First-principles data

| formula | space group | system | theory | remark | result | observed |
|---|---|---|---|---|---|---|
| Be12Ta | C2/m | neutral Be vacancy (12-fold site), 26-atom cell | GGA-PBE | - | D(E) averaged from about 0.4 eV below to about 0.4 eV above EF 0.193 states/eV per atom | - |
| NaCl-type NaI(001) slab | - | thickness t = 12.8 Å | r²SCAN | - | E_vac − E_VBM 6.26 eV | NaI (Fm-3m): ionisation energy = 7.26 eV (photoelectric threshold) |
| hexagonal GaN | - | manganese atom occupying a gallium lattice site, 1 out of 18 | SCAN | - | maximum local spin moment 3.588 μ_B | - |
| MnTiSb2(11-20) slab | P-3m1, trigonal | thickness t = 8.0 Å | DFT-LDA | - | D(E) averaged from about 0.2 eV below to about 0.2 eV above EF 0.804 states/eV per atom; spin polarisation of the electronic states near the Fermi level 10.40 %; maximum local spin moment 3.529 μ_B | - |
| half-Heusler VCoSb | - | tungsten atom occupying a vanadium lattice site, 1 out of 8 | GGA-PBEsol | - | D(E) averaged from about 0.4 eV below to about 0.4 eV above EF 1.006 states/eV per atom; spin polarisation of the electronic states near the Fermi level 82.61 %; net spin magnetic moment per cell 8.996 μ_B; maximum local spin moment 1.418 μ_B | - |
| GaAl5N6 | P31m | C substituting for N (site 1 of 3), 1 in 18 | WC | doubtful: it includes the strain energy of another functional's geometry | substitution energy 4.73 eV | - |
| cubic BaSnO3 | - | - | PBE0 | - | calculated energy band gap 2.73 eV | band gap = 2.99 eV (cubic perovskite, single crystal, 297 K, indirect, optical transmission) |
| PdCoO2 delafossite(11-20) slab | - | thickness t = 8.6 Å | GGA-PBE | - | average distance from each atom to its closest neighbor 1.908 angstrom; height difference between the highest and lowest nuclei in the film 7.119 angstrom; closest atom–atom distance 1.846 angstrom | - |